According to MS-B86bl, a (100)-oriented surface of CuIr [#12] (10.7-Å-thick slab) has a work function Φ of 5.1 eV. According to HSE12s, the (010) surface of TaNb2Mo3 [Amm2] (9.6 Å film) has a work function Φ of 3.7 eV. At the N12 level, a (010)-oriented surface of Zn2Ag5Ba [#71] (11.4-Å-thick slab) shows a work function Φ of 3.3 eV. According to SOGGA, a (100) film of La2Pd2Ge (about 11 Å thick (on the ordered crystal's own axes)) has a work function Φ of 2.7 eV. According to r2SCAN, Se-site Bi (next to 2 Ge and 1 Sn) in a sheet of SnGeSe2 (on 1 of 16 sublattice sites) (remark: doubtful: it relaxed to a cell whose proportions differ from the given one's by over 8%) has a work function Φ of 4.4 eV. At the PBEsol level, a (10-10)-oriented surface of Sn8Co [#189] (20.8-Å-thick slab) shows a work function Φ of 4.3 eV. At the PBEsol level, a (110)-oriented surface of Bi2In2CuAg [#22] (9.7-Å-thick slab) shows a work function Φ of 4.2 eV. According to r2SCAN, the (010) surface of BaSr2Ga2Si2 [Immm] (12.1 Å film) has a work function Φ of 3.4 eV. At the r2SCAN level, the (100) surface of FeIr2Ni8 [C2/m] (12.3 Å film) shows a work function Φ of 4.8 eV. According to LDA, a (001)-oriented surface of InPtSr [#198] (10.5-Å-thick slab) has a work function Φ of 3.8 eV. At the PBEsol level, a (101)-oriented surface of ScYAs [#129] (3.6-Å-thick slab) shows a work function Φ of 3.5 eV. At the vdW-DF3-opt1 level, a (101)-oriented surface of NiTiSi2 [#129] (9.8-Å-thick slab) shows a work function Φ of 5.0 eV. According to r2SCAN, a slab cut parallel to the (010) plane of NiCuMg2Ge2 (film thickness ca. 12 Å, Miller indices {001} in the underlying tetragonal lattice, In substitution at the outermost Mg positions) has a work function Φ of 4.4 eV. According to r2SCAN+rVV10, a sheet of WSnS4 [Pmmn] (3 layers) has a work function Φ of 6.1 eV. At the LDA level, a (10-10) film of Zr3C2N (about 8 Å thick ({211} on the underlying cubic axes)) shows a work function Φ of 4.2 eV. At the LDA level, the (110) surface of La3Zn2 [I4/mmm] (7.9 Å film) shows a work function Φ of 3.2 eV. At the BEEF-vdW level, the (110) surface of YZrZn2 [Fm-3m] (4.8 Å film) shows a work function Φ of 3.2 eV. According to PBEsol, a (0001)-oriented surface of Al4CoIr2 [#166] (6.6-Å-thick slab) has a work function Φ of 4.4 eV. According to r2SCAN, a slab cut parallel to the (110) plane of RhMnTiHf (≈9-Å-thick layer) (remark: doubtful) has a work function Φ of 4.2 eV. At the PBEsol level, a slab cut parallel to the (010) plane of CuP4 (roughly 7 Å in thickness, outermost P sites occupied by As) shows a work function Φ of 4.7 eV. According to SG4, a (110)-oriented surface of Cu2RuY8 [#12] (9.6-Å-thick slab) has a work function Φ of 2.9 eV. At the PBEsol level, a (110)-oriented surface of PtRuP [#216] (7.8-Å-thick slab) shows a work function Φ of 4.9 eV. At the HSE06 level, a (100)-oriented surface of YLa2Mg [#119] (4.9-Å-thick slab) shows a work function Φ of 2.7 eV. According to r2SCAN+rVV10, a (010)-oriented surface of Ni2CoTe2 [#72] (15.5-Å-thick slab) has a work function Φ of 4.4 eV.